Computed values

amorphous indium gallium oxide with an atomic In:Ga ratio of 1:1, O atom (bonded to 2 In and 2 Ga; 2.79 Å from the defect) at an O vacancy with one H 3.2 Å away (charge -1; as H on metal; the missing O was bonded to 1 In and 2 Ga; the metals nearest to the vacant site are In at 1.7 Å, Ga at 1.7 Å, Ga at 2.2 Å, Ga at 2.6 Å and Ga at 3.5 Å) | LAK on r²SCAN geometries (remark: such values missed their lab check; a learned potential made the glass; metals trap two of the electrons, and in HSE06 such forms are almost never as stable as charge +1; includes a lasting rearrangement of the glass) | nuclear quadrupole coupling constant C_Q of ¹⁷O: -2.62 MHz
α-In$_2$Se$_3$-type single layer of AlInS$_2$Se whose five atomic planes run S, Al, Se, In, S from the bottom up, polar structure (tetrahedral metal below), homogeneous reversal with the lattice fixed, starting from tetrahedral metal below and octahedral above, s is the all-atom path length | r²SCAN+rVV10 (remark: not checked against measurements) | ΔE at s = 4.7 Å: 148.7 meV per 5-atom cell
diamond cubic elemental silicon (space group Fd-3m, No. 227), pair made of a substitutional In dopant and a substitutional Au dopant, charge +1, spin 1/2, about Cs symmetry, nucleus: Si with 3 Si at 2.33 to 2.37 Å and 1 Au at 2.43 Å, 4.15 Å from the atom with the most spin, mean of 2 alike | r²SCAN on HSE06 geometries | net unpaired spin inside the atomic Voronoi polyhedron: 0.067 electrons
rhenium (space group P6$_3$/mmc, No. 194), O hopping between interstitial positions, H$_2$O/H$_2$ atmosphere with 1 bar of each gas, along the fastest direction [001], extrapolated from the dilute regime assuming no compound forms | r²SCAN + harmonic transition-state theory (remark: this method missed its lab check on diffusivities; reaching this path from the most stable site may cost more) | log₁₀ of the permeability Φ (atoms m⁻¹ s⁻¹) at 100 °C: -28.2 | log₁₀ of the permeability Φ (atoms m⁻¹ s⁻¹) at 400 °C: -6.6 | log₁₀ of the permeability Φ (atoms m⁻¹ s⁻¹) at 800 °C: 3.5